Computed values

Formula	Space group	Functional	Strong-absorption edge at α = 10 × 10⁴ cm⁻¹ [eV]	Power reflection coefficient at 589 nm [%]	Index of refraction at 589 nm	Extinction coefficient κ (λ = 589 nm)	Index of refraction at 193 nm	Extinction coefficient κ (λ = 193 nm)
BeZn2Te3	Cmc2_1	DD-r2SCANH	3.851	22.20	2.782	0.000	2.455	2.826